Relaxed structures from a DFT study of these cases:
- a Ga dangling bond (backed by three N) with added NH2 near the interface of Si3N4 on the polar faces of Al0.25Ga0.75N
- a Ga dangling bond (backed by three N) near the interface of Si3N4 on the polar faces of Al0.25Ga0.75N

They can include metastable forms and reference structures, such as a clean host or a free molecule. Learned potentials proposed many of the starting structures, and made any amorphous part.

A periodic cell (Al20Ga55H22N147Si50), relaxed in r2SCAN:
294
Lattice="11.4786 0 0 -0.4415 11.4701 0 -0.3003 -0.2072 23.7841" pbc="T T T"
H 7.275 10.325 0.018
N 10.2 1.202 0.476
N 0.043 6.634 0.543
N 9.177 4.409 0.682
N 6.994 1.983 0.781
N 3.834 2.718 0.838
N 0.751 3.525 0.843
N 6.095 5.03 0.77
N 2.129 8.901 0.833
N 10.566 9.684 0.814
N 4.308 11.081 0.781
N 1.639 0.42 0.943
N 3.105 5.808 0.941
N 8.307 7.373 0.917
N 5.247 8.045 0.903
N 7.472 10.426 1.003
Ga 8.745 2.501 1.24
Ga 10.143 7.861 1.327
Al 9.253 10.971 1.307
Ga 6.54 0.281 1.42
Ga 3.363 0.896 1.435
Al 0.408 1.681 1.353
Ga 5.692 3.192 1.394
Ga 10.953 4.876 1.4
Ga 7.84 5.575 1.444
Al 4.768 6.272 1.444
Ga 1.795 7.052 1.368
Al 0.843 10.19 1.405
Ga 2.582 4.101 1.454
Ga 6.99 8.635 1.535
Ga 3.905 9.332 1.49
N 8.796 2.519 3.248
N 9.234 10.941 3.225
N 0.363 1.758 3.268
N 10.969 4.85 3.311
N 10.108 7.846 3.287
N 0.866 10.079 3.316
N 6.534 0.209 3.367
N 3.496 0.958 3.381
N 5.668 3.325 3.352
N 2.581 4.061 3.401
N 7.831 5.551 3.366
N 4.83 6.332 3.365
N 1.74 7.116 3.364
N 6.954 8.616 3.443
N 3.902 9.322 3.415
Ga 1.689 0.448 3.912
Ga 10.101 1.245 3.935
Ga 7.004 2.018 3.923
Ga 9.207 4.29 3.948
Al 3.048 5.834 3.917
Ga 10.552 9.652 3.922
Ga 3.908 2.759 3.981
Ga 0.809 3.522 3.959
Al 6.093 5.061 3.967
Ga -0.027 6.614 3.986
Ga 8.338 7.346 3.971
Al 5.223 8.08 4.005
Al 2.142 8.858 3.987
Ga 7.463 10.436 3.96
Ga 4.35 11.146 4.026
N 3.005 5.851 5.842
N 1.7 0.464 5.886
N 10.102 1.231 5.887
N 6.998 1.962 5.892
N 3.904 2.757 5.924
N 0.78 3.55 5.913
N 9.259 4.304 5.898
N 6.115 5.049 5.851
N -0.024 6.563 5.938
N 8.345 7.364 5.907
N 5.201 8.131 5.884
N 2.17 8.855 5.888
N 10.542 9.655 5.873
N 7.433 10.457 5.911
N 4.378 11.132 5.979
Al 6.561 0.218 6.517
Ga 3.462 0.97 6.548
Ga 0.389 1.744 6.546
Ga 8.769 2.503 6.51
Ga 5.683 3.265 6.521
Ga 2.574 4.06 6.509
Al 10.988 4.808 6.518
Ga 7.882 5.562 6.493
Ga 4.781 6.323 6.511
Al 1.728 7.1 6.487
Ga 10.121 7.878 6.528
Ga 6.985 8.646 6.497
Al 3.901 9.364 6.509
Ga 0.838 10.146 6.537
Ga 9.22 10.92 6.536
N 6.558 0.22 8.417
N 10.999 4.798 8.413
N 7.838 5.56 8.428
N 1.733 7.102 8.378
N 6.955 8.628 8.441
N 3.931 9.323 8.396
N 3.435 1.009 8.517
N 0.421 1.709 8.516
N 8.766 2.506 8.453
N 5.65 3.292 8.476
N 2.616 4.02 8.468
N 4.835 6.318 8.47
N 10.116 7.916 8.47
N 0.853 10.191 8.508
N 9.225 10.919 8.487
Ga 9.208 4.316 9.028
Al 6.12 5.04 9.045
Ga -0.031 6.608 9.027
Ga 8.325 7.364 9.014
Al 5.233 8.091 9.023
Ga 4.336 11.126 9.019
Al 1.716 0.456 9.132
Ga 10.094 1.239 9.109
Ga 6.99 2 9.092
Al 3.915 2.782 9.068
Ga 0.849 3.525 9.121
Ga 3.028 5.823 9.087
Ga 2.164 8.864 9.105
Ga 7.442 10.409 9.078
Ga 10.568 9.697 9.188
N 6.141 5.014 10.936
N 8.355 7.387 10.922
N 5.222 8.088 10.909
N 3.922 2.804 10.962
N 9.203 4.315 10.951
N 2.97 5.852 11.038
N -0.008 6.649 10.951
N 7.449 10.407 11.035
N 4.293 11.038 10.953
N 1.698 0.458 11.054
N 10.081 1.298 11.056
N 7.046 1.977 11.065
N 0.826 3.502 11.12
N 2.191 8.818 11.078
N 10.57 9.762 11.211
Ga 3.517 0.981 11.496
Ga 10.973 4.872 11.529
Ga 6.485 0.153 11.591
Al 0.366 1.712 11.636
Al 8.795 2.58 11.584
Ga 5.691 3.248 11.642
Ga 7.872 5.626 11.582
Ga 4.794 6.276 11.557
Ga 10.106 7.907 11.607
Ga 6.992 8.598 11.567
Al 3.946 9.269 11.599
Al 1.675 7.084 11.679
Ga 2.605 4.073 11.771
Ga 9.135 11.03 11.772
Ga 0.952 10.127 11.854
H 0.302 1.505 13.217
N 6.077 -0.104 13.404
N 3.765 1.163 13.419
N 8.951 2.945 13.388
N 6.975 8.267 13.45
N 10.801 5.205 13.457
N 8.08 5.771 13.495
N 4.979 6.11 13.458
N 9.993 7.822 13.5
N 1.394 7.177 13.552
N 4.061 8.692 13.553
H 3.201 1.97 13.685
N 5.574 3.168 13.696
N 2.947 4.214 13.667
N 9.004 -0.007 13.804
H 3.289 0.335 13.778
N 1.601 9.872 13.83
H -0.013 4.538 13.88
Si 9.149 4.564 13.936
H 4.297 9.625 13.934
H 6.539 3.38 13.961
Si 8.394 7.414 14.01
Si 5.484 7.611 14.047
Si -0.213 6.847 14.123
Si 4.562 4.64 14.206
Si 5.41 1.252 14.332
H 0.432 2.651 14.305
Si 2.396 8.359 14.323
H 9.299 10.971 14.357
Si 6.926 11.188 14.492
Si 8.784 1.721 14.567
N 0.536 3.384 15.018
N 7.187 1.377 15.083
Si 0.88 10.599 15.139
Si 2.159 3.891 15.151
N 1.509 0.801 15.422
N 9.192 4.324 15.605
N 10.657 10.635 15.55
N 8.461 7.856 15.718
N 4.624 0.412 15.828
N 10.061 1.829 15.775
N 3.338 2.72 15.762
N 5.686 7.648 15.76
N 6.581 10.175 15.805
N 4.697 4.818 15.944
N -0.386 6.793 15.876
Si 10.594 3.448 16.036
N 2.81 8.053 16.011
Si -0.135 0.801 16.151
Si 3.005 1.155 16.224
H 9.033 5.119 16.209
N 1.944 5.252 16.259
Si 7.031 8.588 16.301
Si 9.799 7.584 16.756
Si 4.371 7.921 16.759
N 1.277 10.012 16.772
Si 5.259 10.85 16.802
H 6.378 2.019 16.888
Si 4.536 3.333 16.852
Si 0.489 5.748 17.014
Si 3.442 5.385 17.061
Si -0.375 10.194 17.173
N 4.251 9.551 17.425
N 11.061 4.203 17.475
Si 2.511 9.159 17.469
N 5.694 2.347 17.581
H 6.805 6.04 17.699
N 10.291 8.91 17.809
N -0.164 0.311 17.876
N 2.563 1.346 17.852
N 9.393 6.431 17.948
N 6.862 0.113 18.046
N 4.052 6.692 17.958
N 7.085 8.757 18.017
N 3.496 4.003 18.073
H 1.987 0.627 18.259
H 8.748 2.132 18.496
N 0.601 6.741 18.451
Si 7.923 5.988 18.654
Si 7.372 10.349 18.745
Si 2.66 2.745 18.822
Si 10.055 3.881 18.919
Si 5.93 1.272 19.012
N 9.632 2.2 18.997
N 8.349 4.424 19.201
Si 10.561 6.508 19.232
N 2.101 8.843 19.205
Si 10.35 0.679 19.295
N 8.973 10.662 19.383
Si 10.106 9.29 19.513
Si 6.495 8.117 19.58
Si 4.268 6.273 19.683
N 4.975 -0.055 19.817
N 1.276 3.029 19.837
Si 1.6 7.264 19.805
N 10.919 4.976 19.943
N 3.784 2.318 20.02
N 5.422 4.904 20.029
N 2.558 5.856 20.14
N 7.495 6.856 20.11
N 4.888 7.917 20.136
N 6.39 2.478 20.234
N 9.898 7.764 20.183
N 6.633 9.747 20.181
Si 7.106 4.044 20.299
N 2.136 0.314 20.391
Si 1.114 4.654 20.481
N -0.032 9.884 20.467
Si 1.715 10.059 20.451
Si 4.89 3.373 20.624
Si 3.77 0.747 20.661
Si 4.779 9.736 20.663
Si 1.121 1.595 20.923
N 10.982 0.932 21.011
H -0.392 10.699 20.981
Si 8.69 7.369 21.331
N 0.703 7.369 21.427
H 0.161 8.233 21.384
N 3.139 9.874 21.541
Si 7.259 10.091 21.777
N 8.364 0.282 22.022
N 7.349 4.319 22.039
N 0.77 4.831 22.194
N 9.544 6.029 22.226
N 8.205 8.745 22.183
N 4.073 0.942 22.341
N 4.512 3.651 22.282
N 5.531 10.147 22.268
H 7.559 0.825 22.36
Si 9.803 1.256 22.38
N 1.665 2.298 22.406
N 10.107 3.036 22.383
H 5.479 6.146 22.399
Si -0.166 6.244 22.509
Si 8.958 4.404 22.692
Si 5.769 4.755 22.801
Si 4.051 10.829 22.816
Si 3.424 2.416 22.901
Si 0.368 3.351 22.904
H 1.906 8.673 23.596
H 10.212 9.452 23.573
H 7.95 7.325 23.689
H 4.976 7.898 23.666

A periodic cell (Al20Ga55H22N147Si50), relaxed in r2SCAN:
294
Lattice="11.4786 0 0 -0.4415 11.4701 0 -0.3003 -0.2072 23.7841" pbc="T T T"
H 7.269 10.329 0.014
N 10.194 1.206 0.473
N 0.038 6.638 0.54
N 9.172 4.413 0.679
N 6.989 1.987 0.778
N 3.829 2.721 0.835
N 0.745 3.528 0.84
N 6.09 5.034 0.766
N 2.124 8.904 0.83
N 10.561 9.687 0.81
N 4.303 11.085 0.777
N 1.634 0.423 0.94
N 3.1 5.812 0.938
N 8.302 7.377 0.913
N 5.242 8.048 0.9
N 7.466 10.43 0.999
Ga 8.74 2.504 1.237
Al 0.403 1.685 1.349
Ga 10.138 7.865 1.324
Al 9.248 10.974 1.304
Ga 6.535 0.285 1.417
Ga 3.358 0.9 1.431
Ga 5.687 3.196 1.39
Ga 10.948 4.88 1.396
Ga 7.835 5.579 1.44
Al 4.763 6.276 1.44
Ga 1.79 7.055 1.364
Al 0.838 10.194 1.402
Ga 2.577 4.104 1.45
Ga 6.985 8.639 1.531
Ga 3.9 9.335 1.487
N 8.791 2.523 3.244
N 9.229 10.944 3.221
N 0.358 1.762 3.264
N 5.663 3.329 3.349
N 10.964 4.854 3.307
N 10.103 7.85 3.283
N 0.861 10.082 3.313
N 6.528 0.213 3.364
N 3.491 0.961 3.378
N 2.576 4.064 3.397
N 7.826 5.554 3.362
N 4.825 6.336 3.361
N 1.735 7.119 3.361
N 6.949 8.619 3.44
N 3.897 9.326 3.412
Ga 1.684 0.452 3.908
Ga 10.096 1.248 3.932
Ga 6.999 2.021 3.919
Ga 9.202 4.293 3.945
Al 3.042 5.838 3.913
Ga 10.547 9.656 3.918
Ga 3.903 2.762 3.977
Ga 0.804 3.526 3.955
Al 6.088 5.065 3.964
Ga -0.033 6.617 3.983
Ga 8.333 7.35 3.967
Al 5.218 8.084 4.002
Al 2.137 8.862 3.984
Ga 7.457 10.44 3.957
Ga 4.345 11.15 4.022
N 6.11 5.053 5.848
N 3 5.855 5.838
N 1.694 0.468 5.883
N 10.097 1.235 5.883
N 6.993 1.966 5.888
N 3.899 2.761 5.92
N 0.775 3.554 5.909
N 9.254 4.307 5.894
N -0.029 6.567 5.934
N 8.339 7.368 5.903
N 5.196 8.135 5.88
N 2.165 8.858 5.884
N 10.537 9.658 5.87
N 7.428 10.461 5.908
N 4.373 11.136 5.975
Al 6.556 0.221 6.513
Ga 3.456 0.973 6.545
Ga 0.383 1.748 6.543
Ga 8.764 2.507 6.506
Ga 5.678 3.268 6.518
Ga 2.569 4.064 6.506
Al 10.983 4.811 6.514
Ga 7.877 5.566 6.489
Ga 4.776 6.327 6.508
Al 1.722 7.103 6.484
Ga 10.115 7.882 6.525
Ga 6.98 8.65 6.494
Al 3.896 9.368 6.505
Ga 0.832 10.149 6.533
Ga 9.215 10.923 6.532
N 6.553 0.224 8.414
N 8.761 2.509 8.449
N 10.994 4.801 8.41
N 7.833 5.563 8.424
N 1.728 7.106 8.375
N 6.95 8.632 8.437
N 3.926 9.327 8.392
N 3.43 1.013 8.513
N 0.416 1.712 8.512
N 5.645 3.296 8.473
N 2.611 4.023 8.465
N 4.83 6.321 8.467
N 10.11 7.92 8.467
N 0.848 10.195 8.505
N 9.22 10.922 8.484
Ga 9.203 4.319 9.024
Al 6.115 5.043 9.041
Ga -0.036 6.612 9.023
Ga 8.32 7.368 9.01
Al 5.228 8.095 9.019
Ga 4.33 11.13 9.015
Al 1.712 0.46 9.129
Ga 10.089 1.242 9.105
Ga 6.985 2.004 9.088
Al 3.91 2.786 9.064
Ga 0.844 3.529 9.117
Ga 3.023 5.827 9.083
Ga 2.159 8.867 9.102
Ga 7.437 10.412 9.074
Ga 10.562 9.701 9.184
N 9.198 4.319 10.947
N 6.136 5.017 10.932
N -0.013 6.652 10.947
N 8.35 7.39 10.918
N 5.217 8.092 10.906
N 4.288 11.042 10.95
N 3.917 2.807 10.958
N 2.965 5.856 11.035
N 7.444 10.41 11.031
N 1.693 0.462 11.051
N 10.076 1.301 11.052
N 7.041 1.981 11.061
N 0.821 3.506 11.117
N 2.186 8.821 11.074
N 10.565 9.766 11.208
Ga 3.512 0.984 11.493
Ga 10.968 4.876 11.525
Ga 6.48 0.157 11.588
Al 0.362 1.716 11.632
Al 8.79 2.584 11.58
Ga 5.686 3.252 11.638
Ga 7.867 5.63 11.578
Ga 4.789 6.28 11.553
Ga 10.101 7.91 11.603
Ga 6.987 8.601 11.564
Al 3.941 9.273 11.595
Al 1.67 7.088 11.676
Ga 2.599 4.076 11.767
Ga 9.13 11.034 11.768
Ga 0.947 10.131 11.85
H 0.298 1.508 13.213
N 6.072 -0.1 13.401
N 3.76 1.167 13.415
N 8.946 2.949 13.384
N 6.97 8.271 13.446
N 10.796 5.208 13.454
N 8.075 5.774 13.492
N 4.975 6.113 13.454
N 1.389 7.181 13.549
N 9.988 7.825 13.496
N 4.056 8.696 13.55
H 3.195 1.973 13.682
N 5.569 3.171 13.693
N 2.942 4.218 13.664
N 8.999 -0.003 13.8
H 3.283 0.338 13.774
N 1.596 9.876 13.827
H -0.018 4.541 13.877
Si 9.144 4.567 13.932
H 4.292 9.629 13.931
H 6.534 3.383 13.958
Si 8.389 7.417 14.007
Si 5.479 7.615 14.044
Si -0.218 6.851 14.12
Si 4.557 4.643 14.203
Si 5.404 1.256 14.328
H 0.427 2.655 14.301
Si 2.391 8.362 14.32
H 9.294 10.974 14.353
Si 6.921 11.192 14.489
Si 8.779 1.724 14.563
N 0.532 3.388 15.015
N 7.182 1.381 15.08
Si 2.155 3.895 15.148
Si 0.875 10.602 15.135
N 1.504 0.805 15.418
N 10.652 10.638 15.547
N 9.187 4.327 15.601
N 8.456 7.859 15.714
N 4.619 0.416 15.825
N 10.056 1.833 15.771
N 3.333 2.723 15.759
N 5.681 7.651 15.756
N 6.576 10.178 15.801
N 4.692 4.822 15.94
N -0.391 6.796 15.872
Si 10.59 3.452 16.032
N 2.805 8.056 16.008
Si -0.139 0.805 16.148
Si 3 1.158 16.221
H 9.027 5.122 16.206
N 1.939 5.256 16.255
Si 7.026 8.592 16.297
Si 4.531 3.337 16.848
Si 9.794 7.587 16.753
Si 4.366 7.924 16.756
N 1.272 10.016 16.769
Si 5.254 10.854 16.799
H 6.373 2.022 16.885
Si 0.484 5.751 17.011
Si 3.438 5.388 17.058
Si -0.38 10.197 17.17
N 4.245 9.554 17.421
N 11.056 4.206 17.472
Si 2.506 9.162 17.466
N 5.69 2.351 17.577
H 6.8 6.045 17.696
N 2.558 1.35 17.849
N 10.286 8.914 17.806
N -0.169 0.314 17.873
N 9.388 6.435 17.944
N 6.857 0.116 18.043
N 4.047 6.695 17.955
N 7.079 8.76 18.014
N 3.491 4.007 18.07
H 1.981 0.63 18.255
N 0.596 6.745 18.448
H 8.742 2.136 18.496
Si 7.918 5.992 18.65
Si 7.367 10.353 18.742
Si 2.655 2.748 18.818
Si 10.05 3.884 18.915
Si 5.925 1.275 19.009
N 9.627 2.204 18.993
N 8.344 4.428 19.197
Si 10.556 6.512 19.228
N 2.096 8.847 19.202
Si 10.345 0.683 19.291
N 8.968 10.665 19.38
Si 10.101 9.294 19.509
Si 6.49 8.121 19.577
Si 4.263 6.277 19.68
N 4.97 -0.052 19.814
N 1.271 3.033 19.834
Si 1.595 7.267 19.802
N 10.914 4.98 19.939
N 3.779 2.321 20.016
N 5.417 4.907 20.026
N 2.553 5.859 20.136
N 7.49 6.86 20.107
N 4.883 7.921 20.132
N 6.385 2.482 20.23
N 9.893 7.768 20.179
N 6.628 9.75 20.178
Si 7.101 4.048 20.295
N 2.131 0.317 20.388
Si 1.71 10.063 20.448
Si 1.109 4.658 20.477
N -0.037 9.888 20.463
Si 4.885 3.376 20.62
Si 3.765 0.75 20.658
Si 4.774 9.739 20.66
Si 1.116 1.598 20.92
N 10.977 0.935 21.007
H -0.397 10.702 20.978
Si 8.685 7.373 21.327
N 0.698 7.372 21.424
H 0.157 8.236 21.381
N 3.134 9.878 21.538
Si 7.254 10.095 21.774
N 8.358 0.285 22.018
N 7.344 4.322 22.035
N 0.764 4.835 22.19
N 9.539 6.033 22.222
N 8.2 8.748 22.18
N 4.068 0.946 22.338
N 4.507 3.655 22.278
N 5.526 10.151 22.265
H 7.554 0.828 22.355
Si 9.798 1.26 22.376
N 1.66 2.302 22.403
N 10.102 3.04 22.38
H 5.474 6.15 22.395
Si -0.171 6.248 22.505
Si 8.953 4.408 22.688
Si 5.764 4.758 22.797
Si 4.046 10.832 22.812
Si 3.419 2.419 22.898
Si 0.363 3.355 22.901
H 1.901 8.677 23.592
H 10.207 9.456 23.57
H 7.945 7.329 23.686
H 4.971 7.901 23.663

A periodic cell (Al20Ga55H22N147Si50, charge +1, net moment 1 μB), relaxed in HSE06:
294
Lattice="11.4786 0 0 -0.4415 11.4701 0 -0.3003 -0.2072 23.7841" pbc="T T T"
H 7.295 10.318 0.02
N 10.197 1.208 0.472
N 0.038 6.639 0.534
N 9.172 4.415 0.678
N 6.991 1.987 0.797
N 3.831 2.721 0.834
N 0.749 3.529 0.838
N 6.09 5.034 0.767
N 2.124 8.906 0.842
N 10.563 9.688 0.824
N 4.303 11.084 0.77
N 8.306 7.378 0.92
N 5.244 8.048 0.912
N 1.636 0.423 0.954
N 3.1 5.812 0.958
N 7.471 10.426 1.006
Ga 8.742 2.505 1.243
Ga 10.139 7.866 1.333
Al 9.252 10.974 1.316
Ga 6.539 0.28 1.42
Ga 3.362 0.9 1.436
Al 0.405 1.684 1.355
Ga 5.688 3.196 1.397
Ga 10.95 4.879 1.395
Ga 7.834 5.58 1.443
Ga 1.789 7.057 1.371
Al 0.839 10.196 1.419
Ga 2.578 4.102 1.458
Al 4.762 6.275 1.453
Ga 6.987 8.636 1.543
Ga 3.901 9.335 1.492
N 8.794 2.521 3.249
N 9.229 10.942 3.232
N 0.359 1.761 3.271
N 10.964 4.852 3.307
N 10.104 7.846 3.292
N 0.862 10.081 3.327
N 6.529 0.209 3.368
N 3.495 0.96 3.382
N 5.663 3.326 3.355
N 2.576 4.06 3.404
N 7.827 5.552 3.365
N 4.827 6.333 3.372
N 1.733 7.117 3.367
N 6.95 8.617 3.45
N 3.899 9.325 3.418
Ga 1.687 0.451 3.909
Ga 10.098 1.247 3.934
Ga 7.001 2.018 3.919
Ga 9.204 4.291 3.947
Al 3.042 5.835 3.913
Ga 10.548 9.652 3.924
Ga 3.905 2.761 3.983
Ga 0.803 3.527 3.958
Al 6.09 5.061 3.97
Ga -0.032 6.613 3.989
Ga 8.333 7.346 3.973
Al 5.218 8.082 4.008
Al 2.14 8.857 3.99
Ga 7.456 10.438 3.961
Ga 4.347 11.147 4.027
N 3.001 5.848 5.844
N 1.696 0.464 5.888
N 10.098 1.23 5.888
N 6.993 1.962 5.892
N 3.899 2.756 5.929
N 0.775 3.549 5.915
N 9.254 4.302 5.899
N 6.111 5.048 5.856
N -0.029 6.562 5.941
N 8.339 7.362 5.91
N 5.197 8.128 5.888
N 2.166 8.852 5.893
N 10.537 9.653 5.876
N 7.428 10.456 5.914
N 4.372 11.131 5.982
Al 6.557 0.216 6.514
Ga 3.456 0.967 6.546
Ga 0.384 1.742 6.541
Ga 8.765 2.501 6.505
Ga 5.678 3.262 6.518
Ga 2.569 4.058 6.505
Al 10.983 4.806 6.516
Ga 7.877 5.561 6.49
Ga 4.775 6.321 6.507
Al 1.724 7.096 6.485
Ga 10.115 7.876 6.526
Ga 6.98 8.645 6.493
Al 3.897 9.361 6.506
Ga 0.833 10.146 6.531
Ga 9.215 10.919 6.532
N 6.552 0.216 8.419
N 10.992 4.794 8.416
N 7.832 5.556 8.429
N 1.729 7.095 8.382
N 6.949 8.624 8.441
N 3.925 9.319 8.397
N 3.431 1.004 8.52
N 0.415 1.706 8.516
N 8.761 2.502 8.452
N 5.645 3.287 8.479
N 2.611 4.015 8.473
N 4.826 6.312 8.474
N 10.109 7.912 8.471
N 0.848 10.187 8.507
N 9.219 10.916 8.487
Ga 9.2 4.311 9.02
Al 6.114 5.036 9.04
Ga -0.038 6.606 9.02
Ga 8.318 7.361 9.007
Al 5.229 8.086 9.015
Ga 4.332 11.121 9.009
Al 1.71 0.452 9.125
Ga 10.089 1.235 9.101
Ga 6.987 1.996 9.082
Al 3.91 2.775 9.058
Ga 0.841 3.52 9.107
Ga 3.023 5.817 9.082
Ga 2.158 8.859 9.094
Ga 7.437 10.404 9.068
Ga 10.562 9.693 9.177
N 9.197 4.311 10.948
N 6.134 5.008 10.939
N -0.017 6.644 10.949
N 8.347 7.382 10.919
N 5.215 8.078 10.909
N 3.92 2.79 10.967
N 7.445 10.4 11.03
N 4.289 11.029 10.951
N 1.693 0.453 11.054
N 10.076 1.294 11.052
N 7.039 1.97 11.062
N 0.822 3.501 11.118
N 2.963 5.836 11.057
N 2.182 8.808 11.072
N 10.563 9.757 11.205
Ga 3.511 0.963 11.486
Ga 10.963 4.87 11.519
Ga 4.791 6.272 11.549
Ga 6.483 0.143 11.578
Al 0.36 1.71 11.622
Al 8.79 2.577 11.574
Ga 5.694 3.242 11.621
Ga 7.87 5.624 11.572
Ga 10.096 7.903 11.598
Ga 6.986 8.592 11.559
Al 3.935 9.258 11.582
Ga 2.604 4.046 11.726
Al 1.663 7.08 11.675
Ga 0.941 10.119 11.835
Ga 9.132 11.025 11.752
H 0.312 1.537 13.211
N 6.082 -0.108 13.397
N 3.774 1.141 13.424
N 8.936 2.947 13.381
N 6.961 8.261 13.445
N 10.78 5.207 13.45
N 8.061 5.769 13.491
N 4.958 6.102 13.463
N 9.977 7.818 13.493
N 4.048 8.68 13.547
N 1.387 7.159 13.557
H 3.158 1.899 13.698
N 5.576 3.158 13.715
N 2.976 4.17 13.719
N 9.003 -0.001 13.803
H 3.341 0.28 13.76
N 1.592 9.862 13.824
H -0.042 4.54 13.873
Si 9.134 4.565 13.925
H 4.289 9.612 13.919
H 6.55 3.357 13.956
Si 8.381 7.409 14.006
Si 5.473 7.614 14.043
Si -0.233 6.847 14.116
Si 4.612 4.636 14.229
Si 5.439 1.249 14.316
H 0.431 2.677 14.306
Si 2.386 8.355 14.32
H 9.299 10.98 14.352
Si 6.929 11.184 14.485
Si 8.784 1.72 14.555
N 0.516 3.409 15.022
N 7.184 1.374 15.072
Si 0.878 10.599 15.128
Si 2.101 3.96 15.192
N 1.515 0.808 15.402
N 10.661 10.651 15.543
N 9.17 4.328 15.596
N 8.449 7.858 15.713
N 4.631 0.461 15.82
N 10.062 1.84 15.762
N 3.275 2.785 15.795
N 5.676 7.652 15.754
N 6.573 10.183 15.802
N -0.404 6.799 15.868
Si 10.568 3.464 16.037
N 4.708 4.826 15.956
N 2.804 8.056 16.012
Si -0.137 0.811 16.138
Si 3.011 1.143 16.193
H 9.008 5.125 16.196
N 1.93 5.294 16.276
Si 7.022 8.594 16.295
Si 9.787 7.594 16.753
Si 4.369 7.944 16.754
N 1.277 10.028 16.758
Si 5.267 10.872 16.802
H 6.38 2.019 16.886
Si 4.571 3.368 16.877
Si 0.453 5.773 17.023
Si 3.438 5.417 17.067
Si -0.373 10.206 17.167
N 4.238 9.577 17.396
N 11.047 4.223 17.468
Si 2.505 9.169 17.46
N 5.691 2.346 17.573
H 6.805 6.058 17.698
N 2.552 1.381 17.813
N 10.287 8.924 17.796
N -0.147 0.329 17.866
N 9.394 6.442 17.949
N 6.848 0.129 18.041
N 3.487 4.008 18.048
N 4.057 6.711 17.956
N 7.073 8.771 18.011
H 1.823 0.74 18.11
N 0.587 6.762 18.448
H 8.734 2.152 18.536
Si 7.923 6.004 18.655
Si 7.365 10.364 18.737
Si 2.663 2.747 18.828
Si 10.05 3.901 18.916
Si 5.914 1.281 19.024
N 9.644 2.219 18.98
N 8.349 4.44 19.2
Si 10.554 6.527 19.241
N 2.102 8.852 19.188
Si 10.354 0.695 19.291
N 8.972 10.682 19.357
Si 10.099 9.307 19.498
Si 6.495 8.132 19.577
Si 4.269 6.295 19.687
N 4.978 -0.05 19.81
N 1.291 3.046 19.833
Si 1.592 7.276 19.794
N 10.924 4.989 19.935
N 3.818 2.308 19.98
N 5.411 4.911 20.019
N 2.554 5.867 20.117
N 7.489 6.865 20.107
N 4.887 7.935 20.127
N 6.397 2.497 20.222
N 9.884 7.787 20.18
N 6.634 9.76 20.174
Si 7.103 4.067 20.3
N 2.132 0.335 20.356
N -0.03 9.901 20.436
Si 1.714 10.078 20.422
Si 1.114 4.672 20.479
Si 4.896 3.375 20.625
Si 3.766 0.741 20.656
Si 4.779 9.753 20.657
Si 1.121 1.607 20.917
N 10.983 0.943 21.002
H -0.389 10.709 20.958
Si 8.681 7.381 21.33
N 0.689 7.369 21.399
H 0.146 8.23 21.351
N 3.136 9.907 21.512
Si 7.255 10.101 21.773
N 8.368 0.285 22.021
N 7.342 4.333 22.034
N 0.767 4.838 22.188
N 9.539 6.036 22.215
N 8.188 8.749 22.18
H 7.564 0.831 22.348
N 4.063 0.952 22.33
N 4.506 3.652 22.273
N 5.524 10.161 22.254
Si 9.804 1.261 22.386
N 1.664 2.308 22.397
N 10.104 3.041 22.382
H 5.458 6.143 22.39
Si -0.175 6.247 22.501
Si 8.954 4.411 22.692
Si 5.76 4.757 22.801
Si 4.048 10.841 22.808
Si 3.417 2.421 22.901
Si 0.362 3.357 22.901
H 1.892 8.687 23.607
H 10.216 9.463 23.587
H 7.951 7.333 23.695
H 4.974 7.89 23.678
